Computed values

crystal  space group  system  functional  remark  highest optical phonon frequency at Γ [cm⁻¹]
Cs2AuCl  R-3m  -  r²SCAN  without LO-TO splitting  112
YPt2Sn  Fm-3m  -  PBEsol  without LO-TO splitting  175
InLuPd₄  F4̄3m, no. 216  keeping the LuCu₄In lattice  SevenNet-0 (machine-learned potential)  without LO-TO splitting  421
Br₂Cl₄PdSe₂  P1̄, no. 2  at 2 GPa  PET-OMAD-S+D3(BJ) (machine-learned potential)  without LO-TO splitting  387